First-principles data

compound  space group  theory  bulk modulus B [GPa]
L10 IrTi  -  DFT-r2SCAN  245
cubic BiSn3Li8Na4  #221  DFT-r2SCAN  27
orthorhombic InCuSeS  #25  DFT-r2SCAN  67
rhombohedral TaHf3C2N2  #166  DFT-r2SCAN  282
trigonal Tc5W2Ge2  #156  DFT-PBEsol  289
tetragonal GaYPr8  #123  DFT-PBEsol  39
rhombohedral ScAuS2  #166  r2SCAN+rVV10  74
tetragonal Ir2SrGe2  #139  r2SCAN+rVV10  113
cubic lithium tetraiodozincate  #227  r2SCAN+rVV10  25
Sc2ZrMo2C5  R3m  DFT-r2SCAN  245
CsUO3  Pm-3m  DFT-r2SCAN  143
orthorhombic Re4Mo3W  #25  DFT-r2SCAN  332